Ga2CdZnCu2S6 (P1, No. 1) | DFT-LDA (remark: doubtful: it includes the strain energy of another functional's geometry) | mixing enthalpy with respect to Cm CuCdGaS3 and Cm CuZnGaS3 -1.685 meV atom⁻¹